First-principles data

[PBEsol on HSE06 geometries] zinc-blende GaAs in F4̄3m, cobalt atom occupying a gallium lattice site, charge -1, spin 3/2, about Td symmetry, nucleus: As with 4 Ga at 2.45 to 2.46 Å, 6.18 Å from the atom with the most spin, mean of 12 alike: eQV_zz/h at the ⁷⁵As nucleus = -5.21 MHz, spin density integrated over the atom's Voronoi cell = 0.015 electrons